First-principles data

Stillinger-Weber (force field) run on ordered Zn0.375Cd0.625S (Cm, monoclinic) finished: polycrystalline transverse sound velocity = 2.751 km/s, Debye characteristic temperature from elastic data = 321.7 K
MACE-MPA-0 (machine-learned potential) run on Sn2PbSSe2 (Fmmm, orthorhombic) finished: bulk modulus = 48 GPa
PET-MAD-S 1.6 (machine-learned potential) run on VTi2Si3 (Amm2, orthorhombic), (0 1 0) surface plane, 9.3 Å film finished: E_surf = 2.3 J/m^2
DFT-PBEsol run on RhIr3 (P4/mmm, tetragonal), neutral V(Ir) defect (next to 12 Ir), 32-atom cell finished: density of states N(E) averaged over approximately EF ± 0.4 eV = 1.062 states/eV per atom
PET-OMat-S (machine-learned potential) run on MgYAu2 (P4/mmm) finished: bulk modulus = 72 GPa
vdW-DF-C09 run on Co2ZrY2 (Immm, orthorhombic), (1 0 0) surface plane, 7.5 Å film (remark: doubtful: it includes the strain energy of another functional's geometry) finished: E_surf = 1.9 J/m^2
PET-OMAD-S (machine-learned potential) run on Hg3CdMgS5 (R3m, rhombohedral), (11-20) surface plane, 6.2 Å film finished: E_surf = 0.4 J/m^2
MACE-MPA-0 (machine-learned potential) run on CuCo4 (R-3m, rhombohedral), (10-11) surface plane, 8.5 Å film finished: E_surf = 2.4 J/m^2
PET-OMat-S (machine-learned potential) run on In5CoHf (P4/mmm, tetragonal), Al(In) defect (12-fold site), 1 in 20 finished: ΔE_sub = -0.2 eV
DFT (r2SCAN) run on NiPd2Sc3 (P4/mmm, tetragonal), Au(Pd) defect, 1 in 8 finished: lattice constant a = 3.245 Å, c lattice constant = 9.825 Å, ⟨d⟩ from the doped site to its 8 NNs = 2.868 Å, relative variation of the volume per atom = 0.876 %
DFT-PBEsol run on PdK2S2 (Immm, orthorhombic), (1 0 0) surface plane, 9.0 Å film (remark: doubtful) finished: vacuum work function = 2.8 eV
rev-vdW-DF2 run on AuTa, (101) film, about 12 Å thick ({111} on the underlying cubic axes) finished: density of states N(E) averaged over approximately EF ± 0.2 eV = 0.741 states/eV per atom
TM run on WTaSe3Te (P3m1, trigonal), Nb(Ta) defect (next to 3 Se and 3 Te), 1 in 8 (remark: doubtful: the cells may differ in a second way, such as a distortion that only some of them made, so their differences needn't come from the stated change) finished: density of states N(E) averaged over approximately EF ± 0.4 eV = 0.400 states/eV per atom
PET-OMat-S (machine-learned potential) run on W2NiCoP4 (P-3m1, trigonal) finished: mean atomic volume = 13 Å³ per atom
OFR2 run on cubic double perovskite ReCaBa2O6, Rb(Ba) defect, 1 in 8 (remark: doubtful: it includes the strain energy of another functional's geometry) finished: ΔE_sub = 2.1 eV
DFT-PBEsol run on NbAuSe2 (P63/mmc), (11-20) surface, 8.5 Å film finished: E_surf = 1.0 J/m^2
hybrid DFT (HSE06) run on Sc2InAlN4 (Pmm2) finished: computed width of the largest electronic gap close to EF = 2.266 eV, computed HOMO-LUMO energy gap ΔEHL = 2.266 eV
DFT (r2SCAN) run on In2Ni2Sr, (001) film, about 10 Å thick (on the ordered crystal's own axes), with Sn for the outermost In (remark: doubtful) finished: density of states N(E) averaged over approximately EF ± 0.2 eV = 0.662 states/eV per atom
rMGGAC run on simple hexagonal graphite (carbon), sheet, 2 layers (remark: doubtful: the k-points may have missed a band edge, or a crossing of bands) finished: E_vac − E_VBM = 4.5 eV; vs experimental value: C (graphene, P6/mmm): ionisation energy 4.6 eV (monolayer)
hybrid DFT (HSE06) run on AgCo (P-3m1, trigonal), Au(Ag) defect (site 3 of 3), 16.7% Au finished: density of states N(E) averaged over approximately EF ± 0.4 eV = 0.287 states/eV per atom, spin polarisation near the Fermi level = -25.88 %, total magnetic moment per cell = 12.27 μB, max. atomic spin moment ms = 2.238 μB
mBEEF run on BiSrO2Br (P21/m, monoclinic), (1 1 0) surface plane, 10.8 Å film finished: conduction band minimum below the vacuum level = 2.8 eV
PET-OMAD-S+D3(BJ) (machine-learned potential) run on S (P3221) (remark: doubtful: it relaxed to a cell whose proportions differ from the given one's by over 8%) finished: bulk modulus = 28 GPa; vs experimental value: S (Fddd): bulk modulus 7.8 GPa (298 K)
r2SCAN+rVV10 run on Ga8ZnNi6 (R-3, rhombohedral), neutral V(Ga) defect (6-fold site), 30-atom cell finished: density of states N(E) averaged over approximately EF ± 0.4 eV = 0.397 states/eV per atom
PBEsol+DMFT run on ilmenite NiTiO3 (R-3), P substituting for O, 1 in 24 (remark: not the ground state) finished: largest local d moment surviving at long times in the paramagnet = 1.866 μB, instantaneous d-shell moment (maximum over sites) = 1.907 μB